Computed values

At the revTPSS level, ordered YGa$_{2}$Sc$_{0.5}$Al$_{0.5}$N$_{4}$ (space group P3m1) (remark: doubtful: it includes the strain energy of another functional's geometry) shows an excess enthalpy over a mechanical mixture of P3m1 YGa$_{2}$AlN$_{4}$ and P3m1 YGa$_{2}$ScN$_{4}$ of 6.580 meV per atom.